When a two-dimensional (2D) nanosheet of S2Sn (+1.5% biaxial strain in its plane) is calculated with DFT-PBEsol, the electron affinity is 5.43 eV.